Calculated properties

| Crystal | Symmetry | System | Theory | Remark | Result |
|---|---|---|---|---|---|
| SrBi2O2F4 | I4/mmm | - | DFT-PBEsol | - | magnetic moment 0.00 μ_B/atom |
| K5Li5Sb2 | P-3m1 | - | DFT-r2SCAN | - | magnetic moment 0.00 μ_B/atom |
| half-Heusler MgAuSn | F-43m | wavelength: 633, thickness: 10 | PBEsol, from the optical spectrum | - | ħω_p (Drude) 6.63 eV |
| K2NbO3(OH) | Fdd2 | - | DFT-r2SCAN | - | enthalpy of formation -2.30 eV/atom |
| AgTaSe3 | Cmcm | - | r²SCAN+rVV10 | - | enthalpy of formation -0.61 eV/atom |
| LiGeBr3 | R-3 | - | DFT-PBEsol | - | magnetic moment 0.00 μ_B/atom |
| Te2SeO7 | Pmn21 | - | G0W0 from r²SCAN (with r²SCAN's spin-orbit coupling added) | - | theoretical minimum direct band gap (G0W0+SOC) 5.27 eV; theoretical minimum direct gap minus fundamental gap from G0W0 with spin-orbit coupling 0.10 eV |
| ErNb3C4 | R-3m | - | DFT-r2SCAN | - | mass per unit volume 8.51 g cm⁻³; energy relative to competing phases -2 meV per atom; total DOS at the Fermi energy 0.30 per eV per atom |
| SrAl2As2 | R-3m | - | evGW0 from r²SCAN | - | E_g^dir (evGW₀) 1.58 eV |
| MoSi2-type Au2Al | I4/mmm | - | DFT-r2SCAN | - | magnetic moment 0.00 μ_B/atom |
| Ti3Ni16Ru4P6 | I4mm | - | DFT-r2SCAN | - | magnetic moment 0.00 μ_B/atom |
| La2O2Se | I4/mmm | - | DFT-r2SCAN | without LO-TO splitting | highest Γ-point phonon frequency 447 1/cm |
| KAuO2 | Pmmm | - | DFT-r2SCAN | - | enthalpy of formation -0.87 eV/atom |
| 2H-MoS2 | P63/mmc | - | r²SCAN+rVV10 | - | min. optical phonon freq. 25 1/cm; max. Gamma-point phonon frequency (incl. LO/TO splitting) 475 1/cm |
| RbAuTe | Pmma | - | DFT-r2SCAN | - | ε_∞ 4.79; lowest zone-centre optical mode frequency 21 1/cm; max. Gamma-point phonon frequency (incl. LO/TO splitting) 198 1/cm |
| NaBiS2 | C2/c | - | DFT-r2SCAN | - | static ε_r 37.6 |